Simulation summary

Formula	Symmetry	Functional	Density of states within about 0.4 eV of the Fermi level [states/eV per atom]	Spin polarisation near the Fermi level [%]	Largest spin moment on one atom [μB]
Mn3Co2Ni7	Pmmm	PBEsol	1.309	18.57	2.819
PbMn5S6	P3m1	LDA	0.472	-23.98	4.647